Simulation summary

PtNiSi2 (Pmn21), -1.6% biaxial strain in the (001) plane by DFT (LDA) → maximum distance from Si to its first-shell neighbors 2.689 angstrom, (001) out-of-plane strain 1.767 %
HfTi3Si4 (Pmn21), -1.5% biaxial strain in the (001) plane by DFT (LDA) → maximum distance from Si to its first-shell neighbors 2.862 angstrom, (001) out-of-plane strain 0.812 %